Within MACE-MPA-0+D3(BJ) (machine-learned potential), Au<sub>3</sub>TaSSe<sub>3</sub> [R3m] is found to have a volume per atom of 25.6 A^3/atom. barium gallium selenide (BaGa<sub>2</sub>Se<sub>4</sub>) [Cccm] was studied in DFT-LDA, where its E<sub>form</sub> equals -1.07 eV per atom. AgCu5 [P4/mmm] (-0.75% uniaxial strain along [110]) was studied in r²SCAN (remark: doubtful: the k-mesh, or the interpolation on it, may be too coarse; without LO-TO splitting), where its highest optical phonon frequency at Γ equals 246 cm-1. Within BEEF-vdW, Cu2SnSiP4 [I-4] is found to have an E<sub>form</sub> of -0.06 eV per atom.